DFT results

GGA-PBE predicts that the (11-20) surface of PdNi [R-3m] (6.6 Å film) has an E_vac − EF of 4.27 eV.
PW91 predicts that a (001) slab of Ta₂WSi₆ [C222, #21] (19.6 Å film) has an E_vac − EF of 4.06 eV.
PBE+U gives the (100) surface of ramsdellite MnO2 [Pnma] (13.6 Å film) (remark: not the ground state) an E_vac − EF of 7.12 eV. When MnO2 (β, P42/mnm) is measured, the work function is 5.38 eV (pyrolytic, high vacuum after heat treatment).
GGA-PBE predicts that a (100) slab of Th2S3-type Ti₂O₃ (11.8 Å film) has an E_vac − EF of 4.55 eV. As measured, Ti2O3 (R-3c) has a work function of 3.9 eV (single crystal, (10-12) face, UHV cleaved).
GGA-PBE gives a (100) slab of LaIrGe₃ [I4mm, #107] (8.9 Å film) an E_vac − EF of 4.10 eV.
GGA-PBEsol predicts that a (110) slab of Ni₂GaAl [Fm3̄m, #225] (8.1 Å film) has an E_vac − EF of 4.81 eV.
rSCAN predicts that a (010)-oriented slab of WRe (about 9 Å thick ({110} on the underlying cubic axes)) has an E_vac − EF of 5.14 eV.
WC gives the (001) surface of PdSi [P213] (9.8 Å film) an E_vac − EF of 4.64 eV.
PBE+SOC predicts that the (11-20) surface of TaNbC2 [P-6m2] (5.5 Å film) (remark: doubtful: the k-mesh, or the interpolation on it, may be too coarse) has an E_vac − EF of 4.00 eV.
PBE+D3 gives a tin-for-bismuth substitution (Sn_Bi) in a sheet of BiSbTe₃ (1 in 4) an E_vac − EF of 4.97 eV.
GGA-PBE predicts that a gold-for-germanium substitution (Au_Ge) in a sheet of GeBiSbTe₄ (1 in 4) (remark: doubtful) has an E_vac − EF of 4.99 eV.
GGA-PBE gives a sheet of Zr2S3Te (remark: doubtful) an E_vac − EF of 5.01 eV.
GGA-PBEsol gives the (110) surface of LaMgSi [I41md] (7.7 Å film) an E_vac − EF of 3.44 eV.
GGA-PBEsol predicts that a bromine-for-selenium substitution (Br_Se) in a sheet of Sb₂SeTe₂ (under +0.75% of biaxial strain in its plane, 14.3% Br) (remark: doubtful) has an E_vac − EF of 4.56 eV.
GGA-PBE gives a (110)-oriented slab of Nb (about 12 Å thick, with Ni for the outermost Nb) an E_vac − EF of 4.14 eV.
GGA-PBEsol gives a (001) slab of clinocervantite (SbO₂) (11.7 Å film) an E_vac − EF of 5.39 eV.